Computed values

Cl substituting for Cu at the (211) twin boundary in θ-CuAl2, 1.36 solute atoms per nm² | r2SCAN meta-GGA (remark: not checked against measurements; may include another fault beside the boundary) | energy of segregation from the same kind of site in bulk CuAl<sub>2</sub> to the most stable site (negative if bound): -1.10 eV